Calculations on HfSeH2 (R3m) (-2.25% biaxial strain in the (0001) plane) with rev-vdW-DF2 yield a lowest zone-center optical phonon frequency (negative if imaginary) of 171.4 cm-1.
With HSE06, we obtain for triclinic LaLu3S4TeSe (P1) a calculated energy gap of 2.64 eV.
With PBEsol, we obtain for NaCl-type chromium monocarbide (-1.6% isotropic strain within the (110) plane) a mean atomic volume of 8.1 A^3/atom.
Calculations on triclinic SnPbAuI7 (P1) with PBEsol (remark: doubtful) yield a relative permittivity ε_r (electronic contribution, averaged over directions) of 9.581 and a mean long-wavelength refractive index of 3.095.
Calculations on trigonal SrCa2F6 (P-31m) with vdW-DF3-opt2 (remark: doubtful) yield a direction-averaged hole mass m_h (harmonic mean) of 3.572 m₀.
With PBEsol, we obtain for orthorhombic HfNb5Pd2 (Immm) (-1% isotropic strain within the (100) plane) a density of states within about 0.2 eV of the Fermi energy of 0.993 states/eV per atom, a strain energy per atom of 1.241 meV per atom and an average in-plane stress (σ_xx + σ_yy)/2 (tensile > 0) of -1.343 GPa.
Calculations on cubic ZrRuFeSn (F-43m) with HSEsol yield a lowest zone-center optical phonon frequency (negative if imaginary) of 202.7 cm-1.
Calculations on rhombohedral LaTiN2 (R-3m) with PBEsol yield a formation energy from the elements of -1.50 eV atom⁻¹.